Simulation summary

r2SCAN predicts that Cu5Sn2S7 (No. 5) (r2SCAN-optimized geometry with lattice parameters b < c < a) has a ρλ product (constant mean free path, from the direction-averaged conductivity) of 36.2 ×10⁻¹⁶ Ω m².